Task: estimate the DFT (PBEsol) result for Ti3PtSi4 (Pm).
Answer: mean distance from the Pt site to its 7 nearest neighbours 2.579 Å

Q: What does DFT (PBEsol) give for PtCo2NiB4 (platinum cobalt nickel boride) (#6)?
A: The mean distance from the Pt site to its 7 nearest neighbours is 2.262 Å.